DFT results

C15H11CuN11 [P-1]
functional: r2SCAN+rVV10
calculated E_g^dir: 1.55 eV

Al₈La₃Sr [R3m, rhombohedral]
functional: r2SCAN
Sr 4d projected DOS at the Fermi level (states/eV per Sr atom): 0.52
La 5d projected DOS at the Fermi level (states/eV per La atom): 0.94
La 4f projected DOS at the Fermi level (states/eV per La atom): 0.12
Al 3p projected DOS at the Fermi level (states/eV per Al atom): 0.42

Cu₂SeSnTe₃Zn [Cm, monoclinic]
functional: r2SCAN+rVV10
per-atom electron population of the occupied Sn(5p) states: 2.2
per-atom electron population of the occupied Te(5s) states: 1.8
band center ε_5s − E_F of occupied Te states: -11.87 eV
per-atom electron population of the occupied Te(5p) states: 4.6
band center ε_5p − E_F of occupied Te states: -3.33 eV
per-atom electron population of the occupied Se(4p) states: 4.8

GeIn₂Te₆ [C2/c, monoclinic]
functional: r2SCAN+rVV10
mean net atomic charge of In from Bader analysis: 0.80 e
mean net atomic charge of Ge from Bader analysis: 0.45 e
mean net atomic charge of Te from Bader analysis: -0.34 e

BaFeO₄Rb₂ [I-4, tetragonal]
functional: r2SCAN+U
calculated band-gap energy: 1.68 eV

Cl₈CsK₂Mn [P2/m, monoclinic]
functional: r2SCAN+U+rVV10
formation energy per atom: -1.58 eV/atom

Ag₃Y₂ [Fdd2, orthorhombic]
functional: r2SCAN
plasma frequency: 2.76 eV
Fermi velocity v_F (rms): 2.65 ×10⁵ m/s
product of resistivity and mean free path: 18.8 ×10⁻¹⁶ Ω m²
ω_p,min: 2.60 eV
maximum plasma frequency: 2.93 eV
product of resistivity and electron mean free path along the most favourable axis: 16.3 ×10⁻¹⁶ Ω m²

CuLaPd₄Sb₂ [R-3m, rhombohedral]
functional: r2SCAN
plasma frequency: 4.16 eV
Fermi velocity v_F (rms): 5.22 ×10⁵ m/s
product of resistivity and mean free path: 15.8 ×10⁻¹⁶ Ω m²
ω_p,min: 1.91 eV
maximum plasma frequency: 4.91 eV
product of resistivity and electron mean free path along the most favourable axis: 11.6 ×10⁻¹⁶ Ω m²

Cu₃La₂Pd₂ [C2/m, monoclinic]
functional: r2SCAN
interband ε_2 at 0.5 eV: 51
interband ε_2 at 0.75 eV: 47
interband ε_2 at 1 eV: 40
interband ε_2 at 1.25 eV: 28
interband ε_2 at 1.5 eV: 23
interband ε_2 at 2 eV: 15

Li₄Pu₃S₈Zr [R-3m, rhombohedral]
functional: r2SCAN
magnitude of m_s(Pu) with SOC: 4.61 Bohr magnetons
magnitude of m_s(Zr) with SOC: 0.27 Bohr magnetons
net spin magnetisation including spin-orbit coupling: 15.53 μB per formula unit

K₄N₂O₅ [Ccce, orthorhombic]
functional: r2SCAN
calculated band-gap energy: 0.21 eV

RaNiAtO6 [C2]
functional: r2SCAN+U
per-atom electron population of the occupied Ni(3d) states: 8.0
centroid of the occupied Ni 3d PDOS (E_VBM = 0): -3.34 eV
per-atom electron population of the occupied At(6p) states: 1.5
centroid of the occupied At 6p PDOS (E_VBM = 0): -5.78 eV
per-atom electron population of the occupied O(2p) states: 4.9
centroid of the occupied O 2p PDOS (E_VBM = 0): -2.57 eV

AcF₇Sn [P2₁, monoclinic]
functional: r2SCAN
EFG V_zz (Ac): 19.1 ×10²¹ V/m²
Ac quadrupolar asymmetry parameter η_Q: 0.79
EFG V_zz (Sn): 1.08 ×10²¹ V/m²
Sn quadrupolar asymmetry parameter η_Q: 0.59

Fe₅Mn₂O₂₄Si₈ [Pnnm, orthorhombic]
functional: HSE06
maximum absolute local magnetic moment on Mn (atomic-sphere integration): 4.15 Bohr magnetons
maximum absolute local magnetic moment on Fe (atomic-sphere integration): 3.96 Bohr magnetons
maximum absolute local magnetic moment on O (atomic-sphere integration): 0.31 Bohr magnetons

Au₅Cu₆Ge [Immm, orthorhombic]
functional: r2SCAN
ratio of absorption cross-section to particle volume for a small sphere suspended in water at wavelengths of 400 to 700 nm: 24 μm²/μm³
ratio of absorption cross-section to particle volume for a small sphere suspended in water at wavelengths of 700 to 1350 nm: 2.3 μm²/μm³

CrCoNi3 [P21/m]
functional: r2SCAN
d_NN(Co–Ni): 2.44 Å
minimum Ni–Ni interatomic distance: 2.46 Å
d_NN(Cr–Ni): 2.47 Å